compound & space group & theory & result \\
\hline
orthorhombic NiGe & Pnma & r2SCAN meta-GGA & volumetric mass density 8.20 g cm⁻³; energy relative to the most stable decomposition products -38 meV per atom; cohesive energy E$_c$ 4.53 eV per atom; density of states at the Fermi energy 0.29 per eV per atom \\
NiAs-type CuSn & P6$_3$/mmc & r2SCAN meta-GGA & intrinsic resistivity at 300 K 5.9 μΩ·cm \\